formula	system	functional	remark	quadrupole coupling C_Q of ¹¹⁵In [MHz]	field-gradient asymmetry η
low-density amorphous InGaZnO$_4$ (5.53 g/cm³)	In atom (with a share of the trapped electrons; neighbours O at 2.08, 2.09 and 2.18 Å; nearest metal Ga at 2.60 Å; 2.91 Å from the defect) at interstitial H (charge -1; as a hydroxyl; nearest metals Zn at 2.3 Å, In at 2.6 Å, Zn at 2.9 Å, In at 2.9 Å and Ga at 2.9 Å)	r²SCAN	such values missed their lab check, which had only other elements; a learned potential made the glass; metals trap two of the electrons, and in HSE06 such forms are almost never as stable as charge +1	-418	0.35